surface step SiH4* + Cl* → SiH3* + HCl* on the Si-terminated TaSi2(10-12) surface carrying 9.2 preadsorbed Cl per nm², supercell area of 1.53 nm² | optB88-vdW//rev-vdW-DF2 (remark: the same calculation in rev-vdW-DF2 missed its lab check on clean surfaces' barriers; the surface itself rearranges; the layer rearranges into a higher form than its reference, and a lower one may exist; the layer has a lower arrangement that the search missed; the barrier may be too high, as the path starts above the reactants' lowest state; may include a further rebuilding of the surface; the layer is metastable; only an estimate, as no saddle converged) | reverse activation barrier from the separately adsorbed products: 3.01 eV
Si3H8(ads) → SiH3SiH2(ads) + SiH3(ads) on Si-terminated TiSi2(111) (C54 phase) precovered with 1.7×10¹⁴ C6H6 per cm², supercell area of 1.82 nm² | r2SCAN+rVV10//rev-vdW-DF2 (remark: the same calculation in rev-vdW-DF2 missed its lab check on clean surfaces' barriers) | reverse activation barrier from the separately adsorbed products: 1.29 eV | energy of the transition state relative to the gas-phase reactant: 0.05 eV
elementary step SiH2Cl2* → SiH2Cl* + Cl* on NiSi(111) (Ni/Si termination) precovered with 1.9 ethylcyclopentadienyl (EtCp) per nm², supercell area of 1.54 nm² | r2SCAN+rVV10//rev-vdW-DF2 (remark: the same calculation in rev-vdW-DF2 missed its lab check on clean surfaces' barriers; only an estimate, as no saddle converged; the top lies below the separated reactants or products) | reverse activation barrier from the separately adsorbed products: 1.53 eV
N2 dissociation (N2* → 2 N*) on Rh(211) with 9.4 preadsorbed NH per nm², supercell area of 1.07 nm² | optB88-vdW//rev-vdW-DF2 (remark: the same calculation in rev-vdW-DF2 missed its lab check on clean surfaces' barriers; the layer rearranges into a higher form than its reference, and a lower one may exist; the barrier may be too high, as the path starts above the reactants' lowest state) | reverse activation barrier from the separately adsorbed products: 0.76 eV
decomposition of Si3H8* to SiH3SiH2* + SiH3* on t-WSi2(112) with Si termination and a precoverage of 14.5 Si/nm², supercell area of 1.24 nm² | RPBE//rev-vdW-DF2 (remark: an adsorbed state may be short-lived; the surface itself rearranges; the layer rearranges into a lower form than its reference; the search may have missed a lower arrangement of the layer) | reverse activation barrier from the separately adsorbed products: 2.59 eV
the reaction SiHCl3* → SiHCl2* + Cl* on Si-terminated NiSi2(111) precovered with 8.7 Cl per nm², 1.15 nm² cell | RPBE//rev-vdW-DF2 (remark: the surface itself rearranges; the layer rearranges into a higher form than its reference, and a lower one may exist; an adsorbed state may be short-lived; the barrier may be too high, as the path starts above the reactants' lowest state) | reverse activation barrier from the separately adsorbed products: 1.06 eV
N2O* → N2* + O* on Cp-precovered Ir(111) (1.9 Cp/nm²), supercell area of 1.61 nm² | RPBE//rev-vdW-DF2 (remark: the layer has a lower arrangement that the search missed; counts from the reactant's rearranged layer; the top may be too high, as its layer is in a higher form than the reactant's) | reverse activation barrier from the separately adsorbed products: 1.92 eV | energy of the transition state relative to the gas-phase reactant: 0.12 eV
surface reaction SiH2I2_ad → SiH2I_ad + I_ad on Si-terminated CoSi2(111) in the presence of 9.0 coadsorbed Cl per nm², supercell area of 1.12 nm² | RPBE//rev-vdW-DF2 (remark: the surface itself rearranges; the layer rearranges into a higher form than its reference, and a lower one may exist; may include a further rebuilding of the surface; only an estimate, as no saddle converged; the top lies below the separated reactants or products) | reverse activation barrier from the separately adsorbed products: -0.55 eV
reaction Al(CH3)* → Al* + CH3* on Al-terminated Al3Ti(110) precovered with 10.7 C per nm², supercell area of 1.4 nm² | optB88-vdW//rev-vdW-DF2 (remark: the same calculation in rev-vdW-DF2 missed its lab check on clean surfaces' barriers; the surface itself rearranges; the layer rearranges into a lower form than its reference; the layer has a lower arrangement that the search missed; the saddle has no imaginary mode on a rigid slab; may include a further rebuilding of the surface) | reverse activation barrier from the separately adsorbed products: 0.59 eV
the reaction HCl* → Cl* + H* on Ru/Si-terminated CsCl-type RuSi(110) precovered with 8.2 Cl per nm², 0.97 nm² cell | rev-vdW-DF2 (remark: this method missed its lab check on clean surfaces' barriers; the surface itself rearranges; the layer rearranges into a higher form than its reference, and a lower one may exist; the layer rearranges into a lower form than its reference; the layer has a lower arrangement that the search missed; the search may have missed a lower arrangement of the layer) | reverse activation barrier from the separately adsorbed products: 0.34 eV
reaction H2O* + O* → 2 OH* on Al/Rh-terminated RhAl(110) precovered with 6.9 Al(CH3) per nm², supercell area of 1.01 nm² | rev-vdW-DF2 (remark: this method missed its lab check on clean surfaces' barriers; the surface itself rearranges; the layer rearranges into a higher form than its reference, and a lower one may exist; an adsorbed state may be short-lived) | reverse activation barrier from the separately adsorbed products: 1.18 eV
dissociation of adsorbed SiH2I2 into adsorbed SiHI2 and H on Co/Si-terminated CoSi(100) with 5.1 preadsorbed I atoms per nm², supercell area of 1.17 nm² | rev-vdW-DF2 (remark: this method missed its lab check on clean surfaces' barriers; the layer rearranges into a higher form than its reference, and a lower one may exist; the search may have missed a lower arrangement of the layer) | reverse activation barrier from the separately adsorbed products: 0.21 eV
reaction IrF* → Ir* + F* on Si-terminated IrSi(011) (axes b < a < c) precovered with 5.1 F per nm², supercell area of 1.57 nm² | rev-vdW-DF2 (remark: this method missed its lab check on clean surfaces' barriers; the surface itself rearranges; the layer rearranges into a higher form than its reference, and a lower one may exist; an adsorbed state may be short-lived) | reverse activation barrier from the separately adsorbed products: 0.34 eV
SiH4* → SiH3* + H* on Cp-precovered Mo(110) (2.3 Cp/nm²), supercell area of 1.75 nm² | r2SCAN+rVV10//rev-vdW-DF2 (remark: the same calculation in rev-vdW-DF2 missed its lab check on clean surfaces' barriers) | reverse activation barrier from the separately adsorbed products: 0.51 eV | energy of the transition state relative to the gas-phase reactant: -2.83 eV
elementary step Si2H6(ads) → SiH3SiH2(ads) + H(ads) on PF3-precovered (2.9 nm⁻²) δ-Ni2Si(100) with Ni termination, indexed in the b < a < c setting, supercell area of 1.05 nm² | rev-vdW-DF2 (remark: this method missed its lab check on clean surfaces' barriers; the layer rearranges into a higher form than its reference, and a lower one may exist) | reverse activation barrier from the separately adsorbed products: 0.19 eV | energy of the transition state relative to the gas-phase reactant: -2.71 eV | energy of the transition state less that on the clean surface, both relative to the gas: 0.28 eV
adsorbed CH3OH → adsorbed CH3O + adsorbed H on Ru(0001) bearing 1.9 adsorbed chd per nm², 1.59 nm² cell, chd: 1,3-cyclohexadiene | RPBE//rev-vdW-DF2 | reverse activation barrier from the separately adsorbed products: 1.17 eV
reaction SiH2I2* → SiH2I* + I* on Si-terminated MnP-type RhSi(011) (axes b < a < c) precovered with 12.6 Si per nm², supercell area of 1.58 nm² | RPBE//rev-vdW-DF2 (remark: the search may have missed a lower arrangement of the layer) | reverse activation barrier from the separately adsorbed products: 1.28 eV | energy of the transition state relative to the gas-phase reactant: 0.56 eV
H loss from SiH4* to give SiH3* and H* on the Si-terminated (112) facet of tetragonal-phase MoSi2 already carrying 6.5 Br adatoms per nm², supercell area of 1.24 nm² | optB88-vdW//rev-vdW-DF2 (remark: the same calculation in rev-vdW-DF2 missed its lab check on clean surfaces' barriers; the surface itself rearranges; the layer rearranges into a higher form than its reference, and a lower one may exist; the layer has a lower arrangement that the search missed) | reverse activation barrier from the separately adsorbed products: 0.61 eV